Within rev-vdW-DF2, Sb₂Te₃ [#166] (tetradymite structure, uniaxial tension along [2-1-10], other stresses relaxed) (remark: the same calculation in r2SCAN+rVV10 missed its lab check; in r2SCAN+rVV10 an instability sets in before the peak) is found to have an ideal tensile strength (first peak of the true stress) of 6.12 GPa.